First-principles data

[r2SCAN+rVV10] Si0.5Ge0.5(100)-2×1 with one H saturating the dangling bond of each dimer atom, etch step (*Ge)2(*SiH)Ge• + CCl4(g) → (*Ge)2(*SiH)GeCl + CCl3(g) (the dangling bond taking Cl from CCl4), 1.22 nm² slab model (remark: not checked against measurements; one random arrangement of the alloy): energy change on adsorption of the intact reactant (negative if bound) = -0.32 eV, ΔE_rxn with reactants and products at infinite separation = -0.99 eV, reaction energy ΔEr (free reactants to adsorbed products, desorption excluded) = -1.22 eV, desorption energy of the gas-phase product = 0.23 eV
[HSE06] hexagonal lanthanum(III) oxide (P-3m1, #164), Mn_La defect, charge 0, spin 2, about C1 symmetry, nucleus: Mn with 4 O at 1.89 to 1.93 Å, part of the defect and with the most spin (remark: not checked against measurements): nuclear quadrupole coupling constant of ⁵⁵Mn = 72.2 MHz, asymmetry of the EFG tensor = 0.25
[r2SCAN+rVV10] a shorted capacitor of wurtzite ZnO (0001) between C-ended TaC(111) electrodes, 8 cation planes thick, rock-salt TaC strained to fit the film, abrupt single-domain model, planes counted from the interface that the polarization points away from (remark: not checked against measurements): cation ⟨q_Bader⟩ in cation layer 7 = 1.27 e, cation ⟨q_Bader⟩ in cation layer 8 = 1.20 e
[HSE06] zircon (ZrSiO4), N_O–Al_Si, charge +3, spin 1/2, about C1 symmetry, nucleus: O with 1 Si at 1.63 Å and 2 Zr at 2.12 to 2.34 Å, 2.86 Å from the atom with the most spin: ¹⁷O isotropic hyperfine coupling constant = -3.90 MHz, axial component of the ¹⁷O hyperfine tensor, (A∥ − A_iso)/2 = -1.82 MHz, ¹⁷O nuclear quadrupole coupling e²Qq/h = -2.99 MHz, asymmetry of the EFG tensor = 0.85, N↑ − N↓ in the atom's Voronoi cell = 0.010 electrons, l = 0 projected spin population in the atom's PAW sphere = 0.001 electrons
[RPBE//rev-vdW-DF2] decomposition of SiHCl3* into SiCl3* and H* over Ni/Si-terminated NiSi(010) (lattice constants ordered b < a < c) (remark: not checked against measurements): ΔE_rxn (species adsorbed separately) = -0.63 eV
[binary-encounter-Bethe (BEB) theory on Hartree-Fock orbitals with an ωB97M-V threshold] gaseous SiMe(NMe2)3, name: tris(dimethylamino)(methyl)silane (remark: this method missed its lab check): peak electron-impact TICS = 28.8 Å²
[r2SCAN+rVV10] O2 adsorbed on bare tetragonal SrTiO3(001) with TiO2 termination, molecular adsorbate, areal density 0.83 nm⁻² (remark: the real surface's reconstruction is left out): energy cost of deforming the surface to its adsorbed geometry = 0.01 eV, ΔE_def of the adsorbate = 0.00 eV, adsorbate-surface interaction energy E_int at the adsorbed geometry = -0.26 eV, nonlocal dispersion component of E_ads = -0.10 eV, change in zero-point energy upon adsorption = 0.02 eV, harmonic wavenumber of the highest-frequency adsorbate mode = 1613 cm^-1
[RPBE at r2SCAN's lattice] C-type yttrium(III) oxide, O_i–Ge_Y, charge +2, C1 symmetry, local vibrational mode: the only one found about its light atoms, mainly a stretch of O-O (remark: its lab check passed, but had no case like this): harmonic wavenumber ν̃ = 895 cm^-1
[HISS] V_S–H pair near the amorphous Al2O3/1L MoS2 heterointerface, 1L-MoS2 side of interface 1, defect-interface separation 1.5 Å (remark: one site in one model; the passivant doesn't stay bonded at the defect; its depth differs with its charge; not checked against measurements): detachment energy of hydrogen as a free atom, with the charge state staying at +1 = 3.75 eV, binding energy (positive if bound) relative to a free H atom, Fermi level at the VBM of monolayer MoS2 = 3.75 eV
[HSE06-D3(BJ)//r2SCAN+rVV10 with a CCSD(T) cluster correction] amorphous SiO2 slab carrying 4.1 F atoms per nm² of surface, etch step (*O)SiF3 + HCl(g) → *OH + SiClF3(g) (HCl breaking the last Si-O back bond; once the site has reacted with 2 HF), reacting Si initially has nearest neighbors F at 1.56, 1.57 and 1.57 Å and O at 1.60 Å and loses its bond to the one at 1.60 Å, 1.45 nm² cell (remark: not checked against measurements; one patch of a glass that a learned potential made; one site of one small amorphous model; the surface is metastable, as it has a lower form): energy change on adsorption of the intact reactant (negative if bound) = -0.21 eV, ΔE_rxn with reactants and products at infinite separation = 0.62 eV, reaction energy ΔEr (free reactants to adsorbed products, desorption excluded) = 0.23 eV, desorption energy of the gas-phase product = 0.39 eV
[DD-PBE0] one Cl atom replacing one O atom in amorphous In-Ga-Zn oxide (In:Ga:Zn atomic ratio 1:1:4), site mean (remark: a learned potential made the glass; not checked against measurements; a lower hop is often missed; one hop doesn't show how mobile it is): lowest single-jump migration energy of Cl (charge +1) = 1.32 eV
[PBEsol on r2SCAN geometries] tetragonal Ru2Al3 (I4/mmm, #139), Ni_Ru defect (remark: not checked against measurements): heat of solution of nickel (references: bulk Ni and bulk Ru) = 0.24 eV
[HSE06-D3(BJ)//r2SCAN+rVV10] alpha-AlF3 (01-12), 6-fold coordinated site, reaction Al(Me2amd)* + F* + H(Me2amd)(g) → Al(Me2amd)2* + HF(g) (Me2amd = N,N'-dimethylacetamidinate) at a top Al atom (originally bonded to 6 F), A = 1.92 nm² per surface cell (remark: not checked against measurements; a state may be metastable): ΔE of ligand uptake = 1.68 eV
[HSE06] missing O atom near the interface of an Al2SiO5 film on GaN(0001), 2.5 Å into the amorphous Al2SiO5 from interface 2, the N face, (000-1), of GaN against Al2SiO5, at a site bonded to 1 Al + 1 Si, Fermi level at the VBM of GaN, against O2 molecules (remark: one site in one model; a nearby site is lower; a lower state of another sort isn't counted; not converged with the cell's size; a lower structure may be missing; not checked against measurements): E_form(q = +2) = 0.54 eV
[r²SCAN] m-zirconium oxide, Sc_Zr–Sc_Zr, lowest formation energy configuration for each q (remark: the pair may not be bound; its two charges lie on unlike sites or axes; not checked against measurements): (0/2−) level relative to the valence band maximum = 0.49 eV, rate of change with pressure of ET − EV for the (0/-2) level = 8 meV/GPa, ∂(E_CBM − ε(0/-2))/∂P = -8 meV/GPa
[r2SCAN+rVV10] bare Cu2O(111), etch step CH2F2(g) → CH2F (on 1 Cu) + F (on 1 Cu), with the surface's Cu-Cu and Cu-Cu formed (CH2F2 breaking its C-F bond), 1.24 nm² cell (remark: the surface is metastable, as it has a lower form): ΔZPE for reactant adsorption = 0.01 eV, change in zero-point energy from the separated reactants to the product = -0.06 eV